Calculated properties

compound & space group & system & theory & remark & result \\
\hline
low quartz (O$_{2}$Si) & - & substitutional boron impurity at the silicon site adjacent to an oxygen monovacancy, charge +1, atom: O with 1 B at 1.35 Å and 1 Si at 1.60 Å, 1.4 Å from the defect & r²SCAN & - & O Bader charge q (ground state) -1.61 e; change in O Bader charge relative to the perfect crystal 0.01 e \\
hydroxylated monoclinic HfO$_{2}$ (-111) facet with 2.3 terminal OH and 2.3 μ-OH groups per nm² & - & O atom (in C12H27HfO3; bonded to C and Hf) of the adsorbed product of the step O-H* + Hf(OtBu)4 → O-Hf(OtBu)3* + tBuOH, coverage 0.76 × 10¹⁴ cm⁻² & r2SCAN on r2SCAN+rVV10 geometries & the product may have lower forms & ground-state QTAIM charge of O -1.23 e; QTAIM charge of O in the presence of the core hole, including the hole's charge -0.72 e; Bader electron gain ΔN of the adsorbate in response to core ionization (overestimates the transferred charge) 0.19 \\
α-Al2O3 & R-3c & C on O's site next to a vacancy of O, charge 0 & r²SCAN & - & Bader effective charge of an individual O atom at a distance of 2.9 Å from the defect center -1.69 e; Bader effective charge of an individual O atom at a distance of 3.0 Å from the defect center -1.68 e; average Bader charge of 2 Al atoms 3.0 Å from the defect center 2.46 e; Bader effective charge of an individual O atom at a distance of 3.3 Å from the defect center -1.68 e; Bader effective charge of an individual O atom at a distance of 3.4 Å from the defect center -1.68 e; Bader effective charge of an individual O atom at a distance of 3.5 Å from the defect center -1.68 e \\
surface-hydroxylated m-ZrO$_{2}$(-111) (4.5 OH_br/nm²) & - & surface O atom (bonded to H and Zr, and to Hf of the adsorbate; 0.9 Å above the adsorbate-free surface's top heavy atom) beside intact adsorbed HfCl4, coverage 0.75 × 10¹⁴ cm⁻² & r2SCAN on r2SCAN+rVV10 geometries & a bond of the surface opens & ground-state QTAIM charge of O -1.29 e; QTAIM charge of O in the presence of the core hole, including the hole's charge -0.86 e \\